First-principles data

Task: estimate the PBEsol+DMFT result for NiMg2SO3 in Amm2.
Answer: calculated bandgap 0.63 eV